Simulation summary

## hydroxylated (0001) surface of α-Al2O3 with a bridging OH density of 15.3 nm⁻², Hf atom (in C12H30HfN3; bonded to 3 N, and to 3 O of the surface) of the adsorbed product of the step O-H* + Hf(NEt2)4 → O-Hf(NEt2)3* + HNEt2, coverage 0.73 per nm²
HSE06 ΔSCF on r2SCAN+rVV10 geometries results
remark: its lab check passed, but had no case like this; its calibration, in a metal, may not carry over; the product may have lower forms; less sure for a transition metal in a compound
core-level Hf 4f7/2 binding energy (from the vacuum level of the adsorbate-free surface, calibrated to one measured line): 19.46 eV

## hydroxylated MgO (111) surface carrying 13.1 bridging OH per square nanometre, reaction O-H* + SiMe3(NMe2) → O-SiMe3* + HNMe2 (first ligand exchange), 0.91 nm² cell
ωB97M-V//r2SCAN+rVV10 results
remark: not checked against measurements
adsorption energy before reaction (negative if bound): -0.65 eV

## molybdenum disilicide (MoSi2) [#139], unsupported 0.78-nm-thick nanosheet with (001) faces, made, 6 atomic layers, both faces Si-terminated and cut 1.29 Å above the next Mo layer, 300 K, current along [010]
DFT (r2SCAN) results
remark: not checked against measurements; very sensitive to the Fermi level
ballistic conductance per width (Fermi level shifted by -0.2 eV): 8.06 G₀/nm
ballistic conductance per width (Fermi level shifted by -0.1 eV): 5.00 G₀/nm
ballistic conductance per width (Fermi level shifted by +0.1 eV): 3.76 G₀/nm
ballistic conductance per width (Fermi level shifted by +0.2 eV): 5.19 G₀/nm

## cyclo[CCHCHCHCH] adsorbed on Si-terminated CoSi2(111) precovered with 2.0 Co(Cp) per nm², 1.49 nm² cell
r2SCAN+rVV10//rev-vdW-DF2 results
remark: the same calculation in rev-vdW-DF2 missed its lab check on clean surfaces; the clean surface's cell may differ in width
change in adsorption energy from the clean surface (positive if weaker): 0.25 eV

## an isolated pair of neutral Nb and Te atoms, lowest electronic state found, head-on collision, by centre-of-mass energy
scalar-relativistic MP2 results
remark: not checked against measurements
distance of closest approach (at 1000 eV): 0.706 Å
distance of closest approach (at 3000 eV): 0.503 Å

## Ruddlesden-Popper Sr3Ti2O7 with 2 Ba for Sr in 2 formula units, lowest arrangement found, stress-free, space group I4/mmm, the ideal Ruddlesden-Popper cell's axes a ≤ b, single domain at 0 K and fixed strain
DFT-PBEsol results
remark: the same calculation in r2SCAN+rVV10 missed its lab check
permittivity between fields of ±1 MV/cm (along b): 154
polarization induced by 1 MV/cm (along b): 13.56 μC/cm²
energy density stored at 1 MV/cm (along b): 4.79 J/cm³

## H-terminated Si(100)-(2×1) (one H per dimer atom) after addition of 0.8 HF per nm², recoil ejection of SiHF from the surface, kick along the outward normal to the group SiHF as a whole, which has 2 Si-Si bonds to the surface and whose Si lies 1.34 Å below the highest atom, 1.18 nm² cell at 0 K, one trajectory after a recoil of 6.135 eV
r2SCAN molecular dynamics results
kinetic energy of the SiHF along the normal (at 11.8 fs): 5.14 eV
kinetic energy of the SiHF along the normal (at 22.3 fs): 3.66 eV
kinetic energy of the SiHF along the normal (at 37.3 fs): 1.92 eV
kinetic energy of the SiHF along the normal (at 61.3 fs): 0.60 eV
kinetic energy of the SiHF along the normal (at 106.3 fs): 0.25 eV
kinetic energy of the SiHF along the normal (at 157.3 fs): 0.22 eV

## loss of one H atom from adsorbed CH3C(CH3)O to the Mo(110) surface, leaving CH3C(CH2)O* and H*
harmonic transition-state theory on rev-vdW-DF2 results
remark: this method missed its lab check on barriers
log10 of the forward rate constant in s⁻¹ (200 °C): 9.6
log10 of the forward rate constant in s⁻¹ (300 °C): 10.1
log10 of the forward rate constant in s⁻¹ (400 °C): 10.6
log10 of the backward rate constant in s⁻¹ (300 °C, per site at unit coverages): 3.6
log10 of the reaction probability per collision from the gas (300 °C): 0.0

## amorphous In-Ga-Zn oxide (In:Ga:Zn = 3:1:2), O atom (bonded to 3 In and 1 Zn at 1.97 to 2.23 Å), defect-free, quenched sample 4
r2SCAN with semicore states results
remark: such values missed their lab check; a learned potential made the glass
quadrupole coupling C_Q of ¹⁷O: 1.38 MHz

## a 6-atom Ru cluster on bare GaN(10-10), lowest heaped or upright form
r2SCAN+rVV10 results
shortest Ru-Ru distance within the cluster: 2.23 Å
shortest distance to a surface N atom: 1.98 Å
net Bader charge on the cluster: 0.61 e
net Hirshfeld spin moment on the cluster: 3.0 μB
adhesion energy against the free cluster frozen in this shape (positive if bound): 9.98 eV

## CHCHC(ads) on Si-terminated WSi2(112), tetragonal phase
rev-vdW-DF2 results
remark: this method missed its lab check
formation energy (against CH4(g) and H2(g)): 3.09 eV

## bare InP(110), Hf atom (in C6H18HfN3; bonded to 3 N, and to P of the surface) of the adsorbed product of the step Hf(NMe2)4 → Hf(NMe2)3* + NMe2*, coverage 0.68 per nm²
r2SCAN ΔSCF on r2SCAN+rVV10 geometries results
remark: its lab check passed, but had no case like this; its calibration, in a metal, may not carry over; the product may have lower forms; less sure for a transition metal in a compound
core-level Hf 4f7/2 binding energy (from the vacuum level of the adsorbate-free surface, calibrated to one measured line): 20.89 eV

## amorphous Si3N4, reaction Si-N + H2S → Si-SH + H-N of one molecule with one Si-N bond, at one 1.65 Å bond picked as typical, with the attacked Si bonded to 4 N, and the leaving N to 2 Si at an angle of 129° to the bond, with the molecule beside it, before it reacts
r2SCAN+rVV10 results
remark: a learned potential made the glass
Bader charge of the attacked Si: 3.11 e
Bader charge of the leaving N: -2.23 e
Bader charge of the molecule's S: 0.13 e
Bader charge of the transferred H: -0.14 e

## B19 CdAu, axes b < a < c
RPBE + Boltzmann transport with electron-phonon scattering results
remark: the same calculation in r2SCAN missed its lab check
phonon-limited resistivity at 295 K (along a): 9.32 μΩ cm
phonon-limited resistivity at 295 K (along b): 11.3 μΩ cm
phonon-limited resistivity at 295 K (along c): 11.0 μΩ cm
phonon-limited resistivity at 295 K (from the conductivity's mean over directions): 10.5 μΩ cm
electron mean free path at 295 K, as ρλ over the phonon-limited resistivity: 9.22 nm

## the reaction AlH3(N(CH3)3)* → AlH3* + N(CH3)3* on Al/Sc-terminated Al3Sc(111)
optB88-vdW//rev-vdW-DF2 results
remark: the same calculation in rev-vdW-DF2 missed its lab check; it probably has a faster way to split
activation barrier from the adsorbed reactant: 0.63 eV
energy of the transition state relative to the gas-phase reactant: -0.87 eV

## Cr on free-standing graphene with an N_4 divacancy (N substituting rim carbons), where it lands
r2SCAN+rVV10 results
remark: the spin state depends on the k-mesh
Hirshfeld moment of Cr: 3.50 μB
net spin moment: 4 μB

## neutral Si atom interacting with a neutral W atom in vacuum, lowest electronic state found, the interaction energy over the bare nuclei's repulsion
scalar-relativistic r2SCAN results
remark: not checked against measurements; lacks spin-orbit coupling, which matters here
screening function (1.5 Å apart): 0.00107
screening function (1.6 Å apart): 0.000604
screening function (1.8 Å apart): 7.56e-06
screening function (2 Å apart): -0.000287
screening function (2.2 Å apart): -0.000423

## α-cristobalite SiO2(101) surface with 4.9 single silanol groups per nm², Zn atom (in C2H7HfO3Zn; bonded to 2 O and C) of the adsorbed product of the step Hf-O-H* + ZnEt2 → Hf-O-ZnEt* + C2H6 (earlier: HfCl4 binds at O-H and loses Cl as HCl, then H2O replaces the grafted group's Cl with OH, releasing HCl (three times)), coverage 0.61 per nm²
PBEsol ΔSCF on r2SCAN+rVV10 geometries results
remark: its lab check passed, but had no case like this; its calibration, in a metal, may not carry over; the product may have lower forms
core-level Zn 2p3/2 binding energy (from the vacuum level of the adsorbate-free surface, calibrated to one measured line): 1028.05 eV

## clean Si(001)-(2×1) under +1.5% biaxial strain, neutral Sb atom on Si's site, 2.44 nm² cell
r2SCAN+rVV10 results
mean length of the Sb atom's bonds to the host (in the top atomic layer): 2.63 Å
mean length of the Sb atom's bonds to the host (in the second atomic layer): 2.61 Å
mean length of the Sb atom's bonds to the host (in the third atomic layer (between the dimer rows)): 2.61 Å
mean length of the Sb atom's bonds to the host (in the third atomic layer (under a dimer row)): 2.79 Å
mean length of the Sb atom's bonds to the host (in the fourth atomic layer (between the dimer rows)): 2.60 Å
mean length of the Sb atom's bonds to the host (in the fourth atomic layer (under a dimer row)): 2.58 Å

## clean W(110), reaction toluidine → C7H8N* + H* (by N-H scission; toluidine = p-toluidine), 1.13 nm² cell
RPBE//r2SCAN+rVV10 results
remark: not checked against measurements
reaction energy (from the separated reactants to the adsorbed products, with the surface annealed): -1.48 eV

## gas-phase reaction GaH2(OtBu) → GaH2 + OtBu
a collision-limit estimate on ωB97M(2)//PBE0-D3(BJ) results
remark: not checked against measurements
log10 of an upper bound on the high-pressure rate constant in s⁻¹ (200 °C): -26.1
log10 of an upper bound on the high-pressure rate constant in s⁻¹ (300 °C): -18.3
log10 of an upper bound on the high-pressure rate constant in s⁻¹ (400 °C): -12.9

## dissociative electron attachment to gas-phase WCl5(NCO) yielding Cl⁻ and WCl4(NCO)
r2SCAN-D4//ωB97X-D3(BJ) results
remark: not checked against measurements
thermochemical threshold energy at 0 K: -0.98 eV

## amorphous In-Ga-Zn oxide (In:Ga:Zn = 4:1:1), In atom (neighbours O at 2.16, 2.18, 2.32, 2.33 and 2.38 Å; H at 1.75 Å; nearest metal In at 3.20 Å; 1.75 Å from the defect) at interstitial H (charge -1; as H on metal; nearest metals In at 1.7 Å, In at 2.1 Å, In at 3.1 Å, Ga at 3.2 Å and Ga at 3.4 Å)
LAK on r2SCAN geometries results
remark: such values missed their lab check, which had only other elements; a learned potential made the glass; usually not the lowest form at this charge
quadrupole coupling C_Q of ¹¹⁵In: -376 MHz
field-gradient asymmetry η: 0.56

## gaseous HfCl(OMe)3, name: chlorotrimethoxohafnium
ωB97M-V//ωB97X-D3(BJ) results
remark: not checked against measurements
vertical ionization energy: 10.17 eV
adiabatic ionization energy: 9.58 eV

## InGaZnO4 (amorphous, quench rate = 3 K/ps), O atom (bonded to 2 In, 1 Ga and 1 Zn at 1.89 to 2.43 Å), defect-free, quenched sample 2
DFT (r2SCAN) results
remark: such values missed their lab check; a learned potential made the glass
quadrupole coupling C_Q of ¹⁷O: 2.80 MHz
field-gradient asymmetry η: 0.67

## amorphous In-Ga-Zn-O (In:Ga:Zn = 1:1:2), O atom (bonded to 2 Ga and 1 Zn; 3.57 Å from the defect) at an O vacancy (charge 0; the missing O was bonded to 1 In and 2 Ga; nearest metals Ga at 1.5 Å, Ga at 1.6 Å, In at 2.3 Å, Zn at 3.1 Å and Ga at 3.4 Å)
DFT (r2SCAN) results
remark: such values missed their lab check; a learned potential made the glass
quadrupole coupling C_Q of ¹⁷O: 4.65 MHz
field-gradient asymmetry η: 0.06

## aqueous Ga(OH)2(H2O)-OGa(OH)2(H2O) + HF + H3O⁺ reaction (Ga–O cleavage, Ga2O3 cluster model), 3 further explicit waters, etchant at 1 mol/L, its parts already together, a path on which the metal first binds the new group
ωB97M-V/SMD//B3LYP-D4 results
remark: this method missed its lab check; includes the metal's uptake of water; the metal may hold too few waters; forms with a further bridge, which can be much lower, were left out
electronic energy of the reactant complex relative to the separated reactants: -135.7 kJ/mol
electronic energy of the first transition state relative to the separated reactants (Ga-F forms): -97.8 kJ/mol
electronic energy of the intermediate relative to the separated reactants (with the bond whole and a new group other than water on the metal): -182.9 kJ/mol
electronic energy of the second transition state relative to the separated reactants (Ga-O breaks and H transfer): -130.5 kJ/mol
electronic energy of the product complex relative to the separated reactants: -144.0 kJ/mol

## a-GaZnO (Ga:Zn = 5:1), Zn atom (bonded to 4 O; 3.50 Å from the defect) at interstitial H (charge +1; as a hydroxyl; nearest metals Ga at 2.5 Å, Zn at 2.6 Å, Ga at 2.8 Å, Ga at 3.4 Å and Zn at 3.5 Å)
HSE06 on r2SCAN geometries results
remark: such values missed their lab check; a learned potential made the glass; includes a lasting rearrangement of the glass
quadrupole coupling C_Q of ⁶⁷Zn: 22.8 MHz

## surface reaction CCN_ads → CN_ads + C_ads over Ir(111)
rev-vdW-DF2 results
C-C distance in the transition state (breaking bond): 1.83 Å
magnitude of the transition state's imaginary frequency (rigid slab): 312 cm-1
net Bader charge on the adsorbate in the transition state: -0.65 e
zero-point correction to the forward barrier: -0.06 eV

## 4H-silicon carbide, phosphorus dopant on a silicon site complexed with a fluorine dopant on a carbon site, in its lowest form at each charge
DD-r2SCAN results
remark: not checked against measurements
transition level above valence band (+1/0): 2.69 eV
pressure coefficient of the transition level's height above the valence band (+1/0): -1 meV/GPa
pressure coefficient of the transition level's depth below the conduction band (+1/0): 3 meV/GPa

## gaseous SnH2Et2, name: diethyldihydridotin
ωB97M-V//ωB97X-D3(BJ) results
remark: the ion is at best metastable
H 1s share of the extra electron's orbital in the relaxed anion: 40 %
Sn 5p share of the extra electron's orbital in the relaxed anion: 37 %
Sn 5s share of the extra electron's orbital in the relaxed anion: 15 %
share of the extra electron's orbital in the relaxed anion that lies outside the free atoms' occupied shells: 7 %
root-mean-square radius of the extra electron's orbital in the relaxed anion: 2.3 Å

## clean Ru(0001), reaction TaCl5 → TaCl4* + Cl* at a full inhibitor layer of aniline (bound by aniline → C6H6N* + ½ H2; 1.9 per nm²), 1.57 nm² cell, gas at 10 Pa
transition-state theory on optB88-vdW//r2SCAN+rVV10 results
remark: not checked against measurements; a higher saddle may lie on the way; the inhibitors move aside, over an unknown barrier; the product can fall back, so it assumes a further step that takes 1 s; with estimated vibrations
log10 of the net rate per site in s⁻¹, ignoring competing reactions (250 °C): 3.5
log10 of the net rate per site in s⁻¹, ignoring competing reactions (400 °C): 2.9
log10 of the net rate per site in s⁻¹, ignoring competing reactions (550 °C): 2.1